| formula | symmetry | theory | formation energy referenced to the P21 phases of Li2H2SeO5 and Li2H2SO5 [meV per atom] |
|---|---|---|---|
| Li4H4SeSO10 | No. 1 | r²SCAN+D4 | 0.750 |